We ran HSE06 on an O vacancy near the interface of nitrided SiO2 on 4H-SiC(11-20) (0.6 Å into the amorphous SiO2 from interface 1, at a site bonded to 2 Si) (remark: one site in one model) and found that its net spin moment (charge state +2) is 0.00 μB and its shortest distance across the vacancy, Si-Si (charge state +2) is 3.81 Å.